Simulation summary

Calculations on an O atom (bonded to 2 In, 1 Ga and 1 Zn; to 1 In, 1 Ga and 1 Zn without the defect; 3.36 Å from the defect) at interstitial H (charge -1; as a hydroxyl; nearest metals Zn at 2.6 Å, In at 2.6 Å, In at 2.7 Å, Ga at 3.0 Å and In at 3.4 Å) in amorphous InGaZnO4 (cooled at 270 K/ps) with r2SCAN (remark: such values missed their lab check; a learned potential made the glass; metals trap two of the electrons, and in HSE06 such forms are almost never as stable as charge +1) yield a NQCC C_Q for ¹⁷O of 1.19 MHz and an asymmetry parameter η of the electric field gradient tensor of 0.87.
Calculations on an O atom (bonded to 1 In, 2 Ga and 1 Zn at 1.88 to 2.26 Å) in a-In–Ga–Zn–O with cation ratio In:Ga:Zn = 2:2:1 (quenched structure 6, no defects) with LAK on r²SCAN geometries (remark: such values missed their lab check; a learned potential made the glass; the sign means little, as η is near 1) yield a NQCC C_Q for ¹⁷O of 2.91 MHz.
With HSE06 on r²SCAN geometries, we obtain for an O atom (bonded to 2 In and 1 Ga; 3.12 Å from the defect) at interstitial H (charge -1; as H on metal; nearest metals Ga at 1.6 Å, In at 2.2 Å, Zn at 2.5 Å, In at 3.4 Å and Ga at 3.5 Å) in amorphous In-Ga-Zn oxide (In:Ga:Zn = 1:1:4) (remark: such values missed their lab check; a learned potential made the glass; usually not the lowest form at this charge; includes a lasting rearrangement of the glass) a NQCC C_Q for ¹⁷O of 4.47 MHz.
With r2SCAN, we obtain for an O atom (bonded to 2 In, 1 Ga and 1 Zn; 2.78 Å from the defect) at an O vacancy holding one H (charge -1; as H on metal; the missing O was bonded to 2 In and 2 Ga; nearest metals Ga at 1.8 Å, Ga at 2.2 Å, In at 2.3 Å, In at 2.3 Å and Ga at 3.4 Å) in a-In–Ga–Zn–O with cation ratio In:Ga:Zn = 4:1:1 (remark: such values missed their lab check; a learned potential made the glass; the structure isn't a minimum in HSE06; it may ionize in a larger cell; metals trap two of the electrons, and in HSE06 such forms are almost never as stable as charge +1) a NQCC C_Q for ¹⁷O of -1.82 MHz and an asymmetry parameter η of the electric field gradient tensor of 0.84.
With HSE06 on r²SCAN geometries, we obtain for an O atom (neighbours Zn at 1.84 Å (which has 4 O), Zn at 1.98 Å (4 O), Zn at 2.03 Å (4 O), In at 2.24 Å (5 O); 2.6 Å from the defect) at an O vacancy holding two H (charge 0; as two H on metals; the missing O was bonded to 2 In and 2 Zn; nearest metals Zn at 2.1 Å, Zn at 2.2 Å, In at 2.2 Å, In at 2.5 Å and Zn at 3.5 Å) in a-In–Ga–Zn–O with cation ratio In:Ga:Zn = 1:1:2 (remark: such values missed their lab check; a learned potential made the glass) a NQCC C_Q for ¹⁷O of 2.58 MHz and an asymmetry parameter η of the electric field gradient tensor of 0.89.
Calculations on an O atom (neighbours Zn at 1.88 Å (which has 4 O), Zn at 1.91 Å (4 O), Zn at 1.95 Å (5 O); 2.32 Å from the defect) at an O vacancy (charge 0; the missing O was bonded to 2 Ga and 2 Zn; nearest metals Ga at 1.4 Å, Ga at 1.6 Å, Zn at 2.1 Å, Zn at 2.6 Å and Ga at 3.4 Å) in amorphous Ga-Zn-O with Ga:Zn = 2:1 with HSE06 on r²SCAN geometries (remark: such values missed their lab check; a learned potential made the glass) yield a NQCC C_Q for ¹⁷O of 5.29 MHz and an asymmetry parameter η of the electric field gradient tensor of 0.39.
With r2SCAN, we obtain for an O atom (bonded to 3 Ga at 1.86 to 1.91 Å) in amorphous Ga<sub>2</sub>O<sub>3</sub> (quenched structure 3, no defects) (remark: such values missed their lab check; a learned potential made the glass) a NQCC C_Q for ¹⁷O of 6.40 MHz and an asymmetry parameter η of the electric field gradient tensor of 0.17.
With LAK on r²SCAN geometries, we obtain for an O atom (bonded to 3 In and 1 Zn; to 4 In without the defect; 1.55 Å from the defect) at an O vacancy (charge +2; the missing O was bonded to 3 In and 1 Zn; nearest metals Zn at 2.1 Å, In at 2.2 Å, In at 2.5 Å, In at 2.7 Å and Zn at 3.4 Å) in amorphous In-Zn-O with In:Zn = 1:1 (remark: such values missed their lab check; a learned potential made the glass) a NQCC C_Q for ¹⁷O of -1.99 MHz.